Simulation summary

We ran r²SCAN on HSE06 geometries on a defect pair of a F-on-O substitution and the H interstitial in sapphire (aluminum(III) oxide) (q = -1, S = 1/2, approximately C1 symmetry) (remark: this charge is never the stable one) and found that its summed spin population Σρ(Al) is 0.52 electrons, its summed spin population Σρ(F) is 0.07 electrons, its summed spin population Σρ(H) is 0.14 electrons and its summed spin population Σρ(O) is 0.27 electrons.